Q: What does detailed balance with unit sticking on r2SCAN+rVV10//rev-vdW-DF2 give for N2 adsorbed on Si-terminated tetragonal MoSi2(112) (remark: the same calculation in rev-vdW-DF2 missed its lab check on binding energies)?
A: The lg(k_des/s⁻¹) at T = 200 °C is 12.1, the lg(k_des/s⁻¹) at T = 300 °C is 12.2 and the lg(k_des/s⁻¹) at T = 400 °C is 12.2.

Task: estimate the detailed balance with unit sticking on optB88-vdW//rev-vdW-DF2 result for ZnCl2 adsorbed on Co(0001) (remark: the same calculation in rev-vdW-DF2 missed its lab check on binding energies; some starts fell apart, so it may be short-lived).
Answer: lg(k_des/s⁻¹) at T = 200 °C -1.4, lg(k_des/s⁻¹) at T = 300 °C 1.4 and lg(k_des/s⁻¹) at T = 400 °C 3.4

Q: What does detailed balance with unit sticking on optB88-vdW//rev-vdW-DF2 give for W(110) with adsorbed WOCl (remark: the same calculation in rev-vdW-DF2 missed its lab check on binding energies)?
A: The lg(k_des/s⁻¹) at T = 200 °C is -50.1, the lg(k_des/s⁻¹) at T = 300 °C is -38.1 and the lg(k_des/s⁻¹) at T = 400 °C is -29.7.

Task: estimate the detailed balance with unit sticking on r2SCAN+rVV10//rev-vdW-DF2 result for Ir(111) with adsorbed H₂O₂ (remark: the same calculation in rev-vdW-DF2 missed its lab check on binding energies).
Answer: lg(k_des/s⁻¹) at T = 200 °C 7.1, lg(k_des/s⁻¹) at T = 300 °C 8.6 and lg(k_des/s⁻¹) at T = 400 °C 9.5

Q: What does detailed balance with unit sticking on r2SCAN+rVV10//rev-vdW-DF2 give for CH₄* on Si-terminated Mo₅Si₃(110) (remark: the same calculation in rev-vdW-DF2 missed its lab check on binding energies)?
A: The lg(k_des/s⁻¹) at T = 200 °C is 11.1, the lg(k_des/s⁻¹) at T = 300 °C is 11.1 and the lg(k_des/s⁻¹) at T = 400 °C is 11.2.

Q: What does detailed balance with unit sticking on rev-vdW-DF2 give for Al(Me-amd)Cl2 adsorbed on Al-terminated RuAl(100) (Me-amd: N,N'-dimethylacetamidinate) (remark: this method missed its lab check on binding energies)?
A: The lg(k_des/s⁻¹) at T = 200 °C is -4.1, the lg(k_des/s⁻¹) at T = 300 °C is 0.1 and the lg(k_des/s⁻¹) at T = 400 °C is 3.1.

Task: estimate the detailed balance with unit sticking on optB88-vdW//rev-vdW-DF2 result for SiBr₂I₂* on Si-terminated Mo₃Si(110) (remark: the same calculation in rev-vdW-DF2 missed its lab check on binding energies).
Answer: lg(k_des/s⁻¹) at T = 200 °C -6.7, lg(k_des/s⁻¹) at T = 300 °C -2.5 and lg(k_des/s⁻¹) at T = 400 °C 0.4

Task: estimate the detailed balance with unit sticking on rev-vdW-DF2 result for SiH3CH3 adsorbed on Cu(111) (remark: this method missed its lab check on binding energies).
Answer: lg(k_des/s⁻¹) at T = 200 °C 11.7, lg(k_des/s⁻¹) at T = 300 °C 12.4 and lg(k_des/s⁻¹) at T = 400 °C 12.8

Task: estimate the detailed balance with unit sticking on optB88-vdW//rev-vdW-DF2 result for SiClI₃ adsorbed on Si-terminated t-WSi₂(112) (remark: the same calculation in rev-vdW-DF2 missed its lab check on binding energies; an adsorbate has partly split).
Answer: lg(k_des/s⁻¹) at T = 200 °C 3.7, lg(k_des/s⁻¹) at T = 300 °C 5.9 and lg(k_des/s⁻¹) at T = 400 °C 7.4

Q: What does detailed balance with unit sticking on r2SCAN+rVV10//rev-vdW-DF2 give for Al(CH3CH(CH2)CH3)2(iPr-amd) adsorbed on Al/Ni-terminated NiAl(110) (iPr-amd: N,N'-diisopropylacetamidinate) (remark: the same calculation in rev-vdW-DF2 missed its lab check on binding energies)?
A: The lg(k_des/s⁻¹) at T = 200 °C is 7.0, the lg(k_des/s⁻¹) at T = 300 °C is 9.0 and the lg(k_des/s⁻¹) at T = 400 °C is 10.4.

Task: estimate the detailed balance with unit sticking on r2SCAN+rVV10//rev-vdW-DF2 result for Mo(321) with adsorbed Al(CH₃)F₂ (remark: the same calculation in rev-vdW-DF2 missed its lab check on binding energies).
Answer: lg(k_des/s⁻¹) at T = 200 °C -12.2, lg(k_des/s⁻¹) at T = 300 °C -7.1 and lg(k_des/s⁻¹) at T = 400 °C -3.5

Q: What does detailed balance with unit sticking on optB88-vdW//rev-vdW-DF2 give for Rh(CH2CHCHCH2)Cp adsorbed on Rh(211) (remark: the same calculation in rev-vdW-DF2 missed its lab check on binding energies)?
A: The lg(k_des/s⁻¹) at T = 200 °C is -23.1, the lg(k_des/s⁻¹) at T = 300 °C is -16.0 and the lg(k_des/s⁻¹) at T = 400 °C is -11.1.